Calculations on Cd_Si in 4H-carborundum (4H polytype, charge -1, spin 1/2, on the hexagonal site of Si, about C1 symmetry, nucleus: Si with 4 C at 1.85 to 1.89 Å, 1.85 Å from the atom with the most spin) with DD-PBE0 on HSE06 geometries yield a Voronoi spin population of the atom of 0.010 electrons.
With r2SCAN on HSE06 geometries, we obtain for a nearest-neighbor Lu_Hf–V_O pair in monoclinic hafnium dioxide in P2_1/c (charge 0, spin 1/2, on the O site with 3 Hf at a mean 2.08 Å, about C1 symmetry, nucleus: Hf with 6 O at 2.04 to 2.23 Å, 3.44 Å from the atom with the most spin) a Voronoi spin population of the atom of 0.205 electrons.
Calculations on C_i in germanium (Ge) (at the measured lattice, charge +1, spin 1/2, about C2v symmetry, nucleus: C with 3 Ge at 1.86 to 1.95 Å, part of the defect and with the most spin) with r2SCAN on HSE06 geometries yield a Voronoi spin population of the atom of 0.671 electrons.
Calculations on a nearest-neighbor Sb_Sn–V_Sn pair in rutile tin(IV) oxide in P4_2/mnm (charge -2, spin 1/2, about C1 symmetry, nucleus: Sn with 6 O at 1.93 to 2.12 Å, 2.09 Å from the atom with the most spin) with PBEsol on HSE06 geometries (remark: not fully relaxed) yield a Voronoi spin population of the atom of -0.006 electrons.
Calculations on a nearest-neighbor W_Hf–V_Hf pair in hafnium zirconate (HfZrO4) in Pc (polar orthorhombic phase, Hf and Zr in alternate (001) planes, charge -1, spin 1/2, about C1 symmetry, nucleus: Hf with 7 O at 2.02 to 2.29 Å, 3.26 Å from the atom with the most spin) with DD-PBE0 on HSE06 geometries (remark: this charge is never the stable one) yield a Voronoi spin population of the atom of -0.002 electrons.
Calculations on a nearest-neighbor N_O–Si_Hf pair in hafnon (hafnium(IV) silicate) (charge -2, spin 1/2, about C1 symmetry, nucleus: Si with 1 N at 1.68 Å and 2 O at 1.77 to 1.79 Å, part of the defect and with the most spin) with DFT-HSE06 yield a Voronoi spin population of the atom of 0.622 electrons, an atomic s spin population ρ_s (PAW sphere) of 0.221 electrons, a p-orbital spin population in the atom's PAW sphere of 0.174 electrons and a d-projected spin magnetization within the atom's PAW sphere of 0.004 electrons.
With DD-PBE0 on HSE06 geometries, we obtain for a nearest-neighbor Zn_Si–Ni_i pair in elemental silicon (Si) (charge 0, spin 1, about C3v symmetry, nucleus: Ni with 1 Zn at 2.30 Å and 6 Si at 2.48 to 2.59 Å, part of the defect and with the most spin) (remark: the ground state is unsure) a Voronoi spin population of the atom of 0.614 electrons.
With DD-PBE0 on HSE06 geometries, we obtain for a nearest-neighbor Si_Ga–H_i pair in gallium monoarsenide (GaAs) (charge +1, spin 1/2, about C3v symmetry, nucleus: Si with 1 H at 1.54 Å and 3 As at 2.36 Å, part of the defect, 3.4 Å from the atom with the most spin) (remark: this charge is never the stable one) a Voronoi spin population of the atom of 0.129 electrons.
With PBEsol on HSE06 geometries, we obtain for a nearest-neighbor La_Zr–Ti_Zr pair in m-zirconium oxide (charge -2, spin 1/2, about C1 symmetry, nucleus: La with 7 O at 2.27 to 2.48 Å, part of the defect, 3.8 Å from the atom with the most spin) a Voronoi spin population of the atom of 0.003 electrons.
With DFT-HSE06, we obtain for a nearest-neighbor Al_Si–Hf_Si pair in low quartz (silicon(IV) oxide) (charge 0, spin 1/2, about C1 symmetry, nucleus: Hf with 4 O at 1.90 to 2.01 Å, part of the defect, 2.01 Å from the atom with the most spin) (remark: HSE06, which gave the structure, may spread the hole too far) a Voronoi spin population of the atom of -0.003 electrons, an atomic s spin population ρ_s (PAW sphere) of -0.001 electrons, a p-orbital spin population in the atom's PAW sphere of 0.002 electrons and a d-projected spin magnetization within the atom's PAW sphere of -0.008 electrons.
With PBEsol on HSE06 geometries, we obtain for F on N's site next to In on Ga's site in wurtzite GaN in P63mc (charge +1, spin 1/2, about Cs symmetry, nucleus: Ga with 4 N at 1.93 to 1.95 Å, 3.26 Å from the atom with the most spin, mean of 2 alike) (remark: this charge is never the stable one) a Voronoi spin population of the atom of 0.006 electrons.
Calculations on a nearest-neighbor Hf_Si–Mg_Si pair in beta-trisilicon tetranitride (charge -1, spin 1/2, about Cs symmetry, nucleus: Hf with 5 N at 1.98 to 2.64 Å, part of the defect, 1.98 Å from the atom with the most spin) with r2SCAN on HSE06 geometries yield a Voronoi spin population of the atom of -0.007 electrons.